Crystal & Case & Method & Remark & C_Q (e²qQ/h) of ⁶⁷Zn [MHz] \\
\hline
low-density amorphous InGaZnO4 (5.24 g/cm³) & Zn atom (bonded to 4 O at 1.94 to 2.04 Å), defect-free, quenched sample 7 & LAK on r2SCAN geometries & such values missed their lab check; a learned potential made the glass & -8.8 \\